Computed values

formula & space group & system & method & HSE06+G0W0 offset of the lowest empty d level above the conduction band minimum [eV] \\
\hline
Ag3Ni2F7 & C2/m & start: HSE06 & spin-polarised G₀W₀@HSE06 & 2.47 \\
MgCoFe₄O₈ & No. 12 & - & spin-polarised G₀W₀@HSE06 & 0.00 \\
CrO & P42/mmc & start: HSE06 & spin-polarised G₀W₀@HSE06 & 0.24 \\
CrMoO₄ & No. 109 & start: HSE06 & spin-polarised G₀W₀@HSE06 & 0.00 \\
tetragonal perovskite potassium chromium trifluoride & - & start: HSE06 & spin-polarised G₀W₀@HSE06 & 1.10 \\
rhombohedral FeF3 & R-3c & start: HSE06 & spin-polarised G₀W₀@HSE06 & 0.00 \\
La2Mn2O2S3 & I-4m2 & start: HSE06 & spin-polarised G₀W₀@HSE06 & 0.25 \\
rhodochrosite (manganese(II) carbonate) & No. 167 & - & spin-polarised G₀W₀@HSE06 & 0.65 \\